{"formula": "α-cristobalite SiO₂(101) surface with 4.9 single silanols/nm²", "case": "etch step (*O)3Si(OH) + H2O(g) + NH3(g) → (*O)2Si(OH)2 + *OH + NH3(g) (H2O breaking the Si-O back bond, with NH3 as the proton's relay), 1.63 nm² surface cell", "xc": "HSE06-D3(BJ)//r2SCAN+rVV10 with a CCSD(T) cluster correction", "remark": "not checked against measurements", "energy of co-adsorption of both molecules prior to reaction (exothermic negative) [eV]": -1.20, "net energy change from isolated reactants to isolated products [eV]": 0.28, "energy of reaction from infinitely separated reactants to surface-bound products prior to desorption [eV]": -0.27}
{"formula": "Si(111) with one H bonded to every outermost Si atom", "case": "etch step (*Si)GeF3 + HF(g) + H2O(g) → *SiH + GeF4(g) + H2O(g) (HF breaking the last Ge-Si back bond, with H2O as the proton's relay), 1.15 nm² surface cell", "xc": "HSE06-D3(BJ)//r2SCAN+rVV10", "remark": "not checked against measurements", "E_ads of both molecules together before reaction (negative if bound) [eV]": -0.87, "energy of reaction between the separated reactants and the separated products [eV]": 0.54, "energy change from the separated reactants to the products as adsorbed, desorption not included [eV]": -0.15, "desorption energy of the two gaseous products together [eV]": 0.69}